polar orthorhombic (Pca21) Hf0.5Zr0.5O2 with Ti on 12.5% of the cation sites ((001) film at +2% biaxial strain, one quasi-random Hf14Zr14Ti4O64 cell, single domain, axis 1 the long one and 3 along the polarization as counted from fluorite) was studied in DFT-LDA (remark: not checked against measurements), where its elastic constant C44 equals 79 GPa, its elastic constant C55 equals 61 GPa and its elastic constant C66 equals 103 GPa.
Within r2SCAN+rVV10 on rescaled rev-vdW-DF2 geometries, P substituting for one Si atom at a depth of 2.8 Å in Si/Ti-terminated C54-TiSi2(131) (axis convention a < b < c) (remark: the same calculation in rev-vdW-DF2 missed its lab check on pure metals) is found to have a P-on-Si defect formation energy E_f (chemical potentials: gas-phase PH3 − 3/2 H2 for P, elemental solid for Si) of -0.63 eV and an impurity segregation energy, E(this site) − E(same site type 4.6 Å deep) of 0.02 eV.
Σ5 (210)[001] symmetric tilt grain boundary of Cu3Au-type Al3Sc with substitutional Mg on Sc sites (0.89 at/nm² of solute) was studied in r2SCAN + Landauer transport (remark: this method missed its lab check on pure metals' clean boundaries; may not be converged), where its additional specific resistance due to the solute equals 0.24 fΩ m², its resistance–area product (RA) equals 1.78 fΩ m², its electron reflection coefficient R (mean) equals 50.6 % and its Landauer–Büttiker conductance per unit area equals 0.2846 ×10¹⁵ S/m².
Within rev-vdW-DF2, the reaction CHCHCHC* → CHCHC* + CH* on Al-terminated RuAl(100) (remark: not checked against measurements) is found to have a surface reaction energy ΔE, each adsorbate in its own cell of 0.57 eV.